{"compound": "Hf2ZnN", "space_group": "R-3m", "method": "PET-OMat-S (machine-learned potential)", "bulk modulus B [GPa]": 135}
{"compound": "VTiTa3N5", "space_group": "P3m1", "method": "GGA-PBEsol", "bulk resistivity at room temperature [μΩ·cm]": 31}